crystal	case	theory	remark	result
Si(100)-(2×1), with one H on each dimer atom, then modified (added HCl: 3.4 per nm²)	recoil ejection of H from the surface, kick along the outward normal to the H atom, which has 1 H-Si bond to the surface and lies 2.10 Å below the highest atom, 1.18 nm² cell at 0 K, one trajectory after a recoil of 3.711 eV	r2SCAN molecular dynamics	-	potential energy gained by the system at time 2.14 fs 1.12 eV; potential energy gained by the system at time 4.96 fs 2.52 eV; potential energy gained by the system at time 9.23 fs 3.13 eV; potential energy gained by the system at time 15.25 fs 3.37 eV; potential energy gained by the system at time 22.88 fs 3.47 eV; potential energy gained by the system at time 33.13 fs 3.51 eV
clean TiN(100) surface after addition of 8.4 F/nm²	recoil ejection of TiF from the surface, kick along the outward normal to the group TiF as a whole, which has 5 Ti-N bonds to the surface and whose Ti lies 1.77 Å below the highest atom, 0.71 nm² cell at 0 K, one trajectory after a recoil of 10.97 eV	r2SCAN molecular dynamics	-	potential energy gained by the system at time 9.38 fs 0.71 eV; potential energy gained by the system at time 19.57 fs 2.26 eV; potential energy gained by the system at time 30.59 fs 4.14 eV; potential energy gained by the system at time 43.28 fs 5.20 eV; potential energy gained by the system at time 55.18 fs 5.38 eV; potential energy gained by the system at time 70.03 fs 6.14 eV
fluorinated monoclinic HfO2(-111) at a coverage of 18.3 F nm⁻²	one impact of a neutral 25 eV Br atom, incident along the normal, on a line that passes 1.14 Å from F 1.0 Å above the top and 1.30 Å from Hf 0.5 Å below the top, slab at 0 K, depths below the host's highest atom, negative above it	r2SCAN molecular dynamics	one trajectory, not a mean	potential energy gained by the system at time 323.3 fs 9.19 eV; potential energy gained by the system at time 365.3 fs 7.70 eV
(100)-oriented molybdenum with 1.3 × 10¹⁴ sulfur atoms/cm² added to its bare surface	recoil ejection of S from the surface, kick along the outward normal to the S atom, which has 5 S-Mo bonds to the surface and is outermost, 0.79 nm² cell at 0 K, one trajectory after a recoil of 7.391 eV	r2SCAN molecular dynamics	-	potential energy gained by the system at time 8.2 fs 0.96 eV; potential energy gained by the system at time 17.5 fs 2.86 eV; potential energy gained by the system at time 26.94 fs 4.41 eV; potential energy gained by the system at time 41.97 fs 5.73 eV; potential energy gained by the system at time 62.26 fs 6.31 eV; potential energy gained by the system at time 87.19 fs 6.65 eV
adsorbate-free W(100)	one impact of a neutral 8 eV He atom, incident along the normal, on a line that passes 1.29 Å from W at the top and 1.64 Å from W at the top, slab at 0 K, depths below the host's highest atom, negative above it	r2SCAN molecular dynamics	one trajectory, not a mean	potential energy gained by the system at time 92.9 fs 0.52 eV
rearranged form of amorphous SiO2 with F	one impact of a neutral 25 eV H atom, incident along the normal, on a line that passes 0.56 Å from F 1.4 Å below the top and 0.92 Å from Si 2.3 Å below the top, slab at 0 K, depths below the host's highest atom, negative above it	r2SCAN molecular dynamics	one trajectory, not a mean; a learned potential made the glass	potential energy gained by the system at time 6.2 fs 4.52 eV; potential energy gained by the system at time 7.2 fs 3.31 eV; potential energy gained by the system at time 19.7 fs 8.83 eV; potential energy gained by the system at time 26.8 fs 20.24 eV; potential energy gained by the system at time 33 fs 6.86 eV; potential energy gained by the system at time 50.6 fs 6.02 eV